Simulation summary

- PbSnOF2 (Pmmn): SevenNet-0 (machine-learned potential) ΔE_f -1.9 eV atom⁻¹
- WZrS4 (P-3m1): PBE+D3(BJ) ΔE_f -1.1 eV atom⁻¹
- AgIn3As2Se2 (P-4m2): PET-OMAD-S (machine-learned potential) ΔE_f -0.3 eV atom⁻¹
- Zr3S (P6322): DFT (PBE) ΔE_f -0.8 eV atom⁻¹
- MgNi2Mn2O8 (Cmce): PBE+U ΔE_f -1.6 eV atom⁻¹
- ordered Sn0.1Ge0.2Si0.7 (R3m): DFT (PBE) ΔE_f 0.1 eV atom⁻¹
- ordered Rb0.5Li0.5Ta0.5Nb0.5O3 (R3m): DFT (LDA) ΔE_f -2.8 eV atom⁻¹
- Ba2Mg2MnF10 (C2/m): PBE+U ΔE_f -3.8 eV atom⁻¹
- ordered Hf0.5Ti0.5Se2 (P-4m2): DFT (PBE) ΔE_f -0.9 eV atom⁻¹
- YNbO4 (P21): DFT (PBEsol) ΔE_f -3.2 eV atom⁻¹
- WNbCN (Pm): PET-OMat-S (machine-learned potential) ΔE_f -0.3 eV atom⁻¹
- Al2MoO6 (P42/mnm): WC ΔE_f -2.6 eV atom⁻¹
- RuCo7 (P4/mmm): vdW-DF-C09 (remark: doubtful: it includes the strain energy of another functional's geometry) ΔE_f 0.1 eV atom⁻¹
- Gd2NiIn8 (P4/mmm): PBE+U ΔE_f -0.3 eV atom⁻¹
- PbHgSSe (R3m): SevenNet-l3i5 (machine-learned potential) ΔE_f -0.3 eV atom⁻¹
- Li4PbSe2I2 (P4/mmm): PBE+D3 ΔE_f -1.1 eV atom⁻¹
- HfSnSe4 (P-3m1): r2SCAN+rVV10 ΔE_f -1.0 eV atom⁻¹
- Ta6AlSiC4 (P-6m2): rev-vdW-DF2 (remark: doubtful: it includes the strain energy of another functional's geometry) ΔE_f -0.6 eV atom⁻¹
- ZrSnSe4 (P-3m1): rVV10 ΔE_f -0.8 eV atom⁻¹
- SbNbS4 (Cmmm): DFT (LDA) ΔE_f -0.6 eV atom⁻¹
- cubic antiperovskite Ca3SnO: DFT (PBEsol) ΔE_f -1.7 eV atom⁻¹
- ordered Sn0.25Si0.25Ge0.5 (P3m1): DFT (PBE) ΔE_f 0.1 eV atom⁻¹
- TaSSe (R3m): r2SCAN+D3(BJ) ΔE_f -1.1 eV atom⁻¹
- Zn6GaSb (P-6m2): r2SCAN+SOC (remark: doubtful: it includes the strain energy of another functional's geometry) ΔE_f 0.2 eV atom⁻¹
- ordered Cd0.5Zn2.5As2 (P-42m): PET-OMat-S (machine-learned potential) ΔE_f 0.0 eV atom⁻¹
- TiTaRu2 (P4/mmm): DFT (PBE) ΔE_f -0.5 eV atom⁻¹
- Zr2NiP2 (P63/mmc): DFT (PBE) ΔE_f -1.3 eV atom⁻¹
- CrNbSe4 (P-6m2): DFT (PBEsol) (remark: doubtful: it includes the strain energy of another functional's geometry) ΔE_f -0.6 eV atom⁻¹
- HfTi2SiO8 (C2/m): DFT (r2SCAN) ΔE_f -3.3 eV atom⁻¹
- AlBNP (Cm): PET-MAD-S 1.6 (machine-learned potential) ΔE_f -0.4 eV atom⁻¹
- B6N5As (R32): DFT (LDA) (remark: doubtful: it includes the strain energy of another functional's geometry) ΔE_f -0.9 eV atom⁻¹
- ordered In0.8Al0.2P (R3m): DFT (PBEsol) ΔE_f -0.3 eV atom⁻¹